Computed values

crystal  symmetry  system  theory  result
hexagonal Co3Rh3Mo2  P-6m2  neutral Mo monovacancy (VMo) (site 2 of 2), 24-atom cell  r²SCAN  density of states within about 0.4 eV of the Fermi energy 0.753 states/eV per atom; spin polarization around the Fermi energy -23.23 %; M_tot per cell 12.66 μ_B; maximum site-projected spin moment 1.751 μ_B
cubic Laves phase Cr2Nb  -  substitutional Pd on the Cr site (PdCr), 1 in 16  HSE06  density of states within about 0.4 eV of the Fermi energy 0.714 states/eV per atom